First-principles data

Tl2BaThBr8 [Pmmm]
functional: r²SCAN+rVV10
nearest-neighbour Th–Br distance: 2.93 Å
nearest-neighbour Tl–Br distance: 3.22 Å
nearest-neighbour Ba–Br distance: 3.25 Å

Ta4Fe3 [P6/mmm, #191]
functional: r2SCAN
first-neighbor distance r(Fe–Fe): 2.44 Å
first-neighbor distance r(Ta–Ta): 2.52 Å

K2AgMgBr5 [Cmc21]
functional: r²SCAN+rVV10
nearest-neighbour Mg–Br distance: 2.57 Å
nearest-neighbour Ag–Br distance: 2.62 Å
nearest-neighbour K–Br distance: 3.18 Å

ScNiPdAl [F-43m, #216]
functional: r2SCAN
nearest-neighbour Ni–Al distance: 2.68 Å
nearest-neighbour Sc–Ni distance: 2.68 Å
nearest-neighbour Sc–Pd distance: 2.68 Å

Mn3Te4 [C2/m, #12]
functional: r2SCAN
nearest-neighbour Mn–Te distance: 2.79 Å

Pt5SiAs [P4/mmm, #123]
functional: r2SCAN
nearest-neighbour Pt–Si distance: 2.44 Å
nearest-neighbour Pt–As distance: 2.76 Å

AgZn3Al4 [C2/m, #12]
functional: r2SCAN
nearest-neighbour Zn–Al distance: 2.73 Å
nearest-neighbour Ag–Zn distance: 2.75 Å
first-neighbor distance r(Al–Al): 2.75 Å

KAg2RhCl8 [P-1, #2]
functional: r²SCAN+rVV10
nearest-neighbour Rh–Cl distance: 2.32 Å
nearest-neighbour Ag–Cl distance: 2.46 Å
nearest-neighbour K–Cl distance: 3.09 Å

Tl2Ba(SeO3)2 [R-3m, #166]
functional: r²SCAN+rVV10
nearest-neighbour Se–O distance: 1.70 Å
nearest-neighbour Ba–O distance: 2.59 Å
nearest-neighbour Tl–O distance: 2.87 Å

GdFe2GeP [I4mm]
functional: r2SCAN
nearest-neighbour Fe–P distance: 2.28 Å
nearest-neighbour Fe–Ge distance: 2.40 Å
nearest-neighbour Gd–P distance: 3.06 Å

CaGdCuTeSe2 [Cmcm]
functional: r²SCAN+rVV10
nearest-neighbour Cu–Se distance: 2.44 Å
nearest-neighbour Cu–Te distance: 2.62 Å
nearest-neighbour Gd–Se distance: 2.88 Å
nearest-neighbour Ca–Se distance: 3.01 Å

FeNiSi2 [Cm, #8]
functional: r2SCAN
nearest-neighbour Ni–Si distance: 2.31 Å
nearest-neighbour Fe–Si distance: 2.32 Å

LiIn2AsSe2 [I-4m2, #119]
functional: r²SCAN+rVV10
nearest-neighbour Li–Se distance: 2.52 Å
nearest-neighbour In–As distance: 2.61 Å

CdAtBr [P21/m]
functional: r²SCAN+rVV10
nearest-neighbour Cd–Br distance: 2.80 Å
nearest-neighbour Cd–At distance: 3.02 Å

TiMoBi [Cmcm, #63]
functional: r²SCAN+rVV10
nearest-neighbour Ti–Mo distance: 2.73 Å
nearest-neighbour Ti–Bi distance: 2.99 Å

LiNiGeO4 [Imma, #74]
functional: r²SCAN+U
nearest-neighbour Ge–O distance: 1.89 Å
nearest-neighbour Ni–O distance: 1.90 Å
nearest-neighbour Li–O distance: 1.92 Å

A-site-ordered perovskite strontium copper titanate
functional: r2SCAN
nearest-neighbour Cu–O distance: 1.97 Å
nearest-neighbour Ti–O distance: 1.97 Å
nearest-neighbour Sr–O distance: 2.63 Å

LuPb2 [I4/mmm, #139]
functional: r2SCAN
nearest-neighbour Lu–Pb distance: 3.28 Å

Rb2LiTiCl6 [C2/m, #12]
functional: r²SCAN+U+rVV10
nearest-neighbour Ti–Cl distance: 2.42 Å
nearest-neighbour Li–Cl distance: 2.49 Å
nearest-neighbour Rb–Cl distance: 3.48 Å

CsLiTcI6 [P312, #149]
functional: r²SCAN+rVV10
nearest-neighbour Tc–I distance: 2.74 Å
nearest-neighbour Li–I distance: 2.91 Å
nearest-neighbour Cs–I distance: 3.78 Å

Ti6PdAl3 [P2_1/m, #11]
functional: r2SCAN
first-neighbor distance r(Ti–Ti): 2.68 Å
nearest-neighbour Ti–Pd distance: 2.74 Å
nearest-neighbour Pd–Al distance: 2.75 Å
nearest-neighbour Ti–Al distance: 2.76 Å

HfTiP [P-62m, #189]
functional: r2SCAN
nearest-neighbour Ti–P distance: 2.47 Å
nearest-neighbour Hf–P distance: 2.74 Å

Ir5Pd [Cmmm, #65]
functional: r2SCAN
first-neighbor distance r(Ir–Ir): 2.65 Å
nearest-neighbour Ir–Pd distance: 2.72 Å

RhInGa2 [Cmcm, #63]
functional: r2SCAN
nearest-neighbour Rh–Ga distance: 2.59 Å
nearest-neighbour Rh–In distance: 2.64 Å